Calculated properties

According to HISS, a Si–Si defect pair (Si_Hf–Si_Hf) in monoclinic HfO2 (total magnetization (μB): 1 for q = +1, 0 for q = 0) (remark: the host also self-traps holes; such values missed their lab check) has a vertical optical transition energy for hole ionization at q = +1 of 3.37 eV.